DFT results

crystal  space group  functional  result
rubidium gold zirconium sulfide RbAuZrS3  P21/m, monoclinic  r²SCAN+rVV10  centroid of the occupied S 3p PDOS (E_VBM = 0) -3.17 eV
bismuth selenobromide  Pnma, orthorhombic  r²SCAN+rVV10  centroid of the occupied Br 4p PDOS (E_VBM = 0) -1.87 eV
Fr2SnSeS2  C2/m, monoclinic  r²SCAN+rVV10  centroid of the occupied S 3p PDOS (E_VBM = 0) -1.51 eV
SrHgSnS4  Ama2  r²SCAN+rVV10  centroid of the occupied S 3p PDOS (E_VBM = 0) -2.02 eV